Calculated properties

| crystal | space group | system | experimental value | theory | result |
|---|---|---|---|---|---|
| Mg3N2 | P-3m1 | +1.5% biaxial strain in the (11-20) plane | unstrained Mg3N2 (anti-bixbyite, Ia-3): band gap = 2.8 eV | mBJ | calculated smallest direct gap 2.862 eV |
| monoclinic O8 Sr2 Zr3 | C2/m, no. 12 | at a pressure of 12 GPa | - | r2SCAN meta-GGA | calculated smallest direct gap 4.669 eV |
| trigonal F6 Li2 Si1 | P321, no. 150 | lattice parameters set to Li<sub>2</sub>GeF<sub>6</sub> values | - | HSE06 hybrid DFT | calculated smallest direct gap 10.62 eV |
| RbKS | Pnma | - | - | MS-PBEl | calculated smallest direct gap 2.842 eV |
| orthorhombic Mn1 N3 Sr3 | Cmcm, no. 63 | - | - | r2SCAN meta-GGA | calculated smallest direct gap 0.607 eV |
| monoclinic In1 Na4 S8 Sc1 Y2 | C2/m, no. 12 | - | - | HSE06 hybrid DFT | calculated smallest direct gap 2.214 eV; median optical excitation energy 6.859 eV |
| AuAsS | Pca21 | -1.5% biaxial strain in the (001) plane | - | HSE06+D3 | calculated smallest direct gap 1.223 eV; ΔE vs. the undeformed cell 3.789 meV per atom; mean in-plane stress σ<sub>∥</sub> (positive = tensile) -1.857 GPa |
| CO2-III | Cmce | at 6 GPa | - | r2SCAN+D3(BJ) | calculated smallest direct gap 7.818 eV |